With PET-OMAD-S (machine-learned potential), we obtain for arsenic replacing silicon (next to 3 Ge, 3 Mo, 2 Si and 2 W) in WMo3Ge4Si4 in P4mm (1/8 substitution) a substitution energy of 0.80 eV.

With DFT-r2SCAN, we obtain for gallium replacing indium in Y3InN4 in I4/mmm (1/4 substitution) a substitution energy of 0.37 eV.

With DFT-r2SCAN, we obtain for indium replacing silicon (site 2 of 3) in TaSiC2 in P3m1 (1/12 substitution) a substitution energy of 2.64 eV.

With DFT-PBEsol, we obtain for arsenic replacing tellurium in cinnabar-type mercuric telluride (1/12 substitution) (remark: doubtful: it includes the strain energy of another functional's geometry) a substitution energy of 0.21 eV.